First-principles data

α-Al2O3 (space group R-3c), Cl on O's site next to a vacancy of Al, charge -1, spin 1/2, about C1 symmetry, nucleus: Cl with 3 Al at 2.18 to 2.37 Å, part of the defect, 2.63 Å from the atom with the most spin by HSE (remark: the isotropic part lacks core polarization; in a test radical the isotropic part was over 25% off the all-electron value) => isotropic ³⁵Cl hyperfine coupling a 41.6 MHz, axial ³⁵Cl hyperfine coupling b (A∥ = a + 2b) 12.4 MHz